Calculated properties

Compound & Case & Method & Remark & Binding energy of occupied level 43 (counted from the highest, with levels of like energy grouped) [eV] & Binding energy of occupied level 44 (counted from the highest, with levels of like energy grouped) [eV] & Binding energy of occupied level 45 (counted from the highest, with levels of like energy grouped) [eV] & Binding energy of occupied level 46 (counted from the highest, with levels of like energy grouped) [eV] & Binding energy of occupied level 47 (counted from the highest, with levels of like energy grouped) [eV] & Binding energy of occupied level 48 (counted from the highest, with levels of like energy grouped) [eV] \\
\hline
gaseous Co(NH2)(iPr-amd) & name: amido(N,N'-diisopropylacetamidinato)cobalt & G0W0@ωB97X-D3(BJ)//ωB97X-D3(BJ) & not checked against measurements & 20.1 & 22.3 & 23.4 & 23.5 & 24.8 & 24.9 \\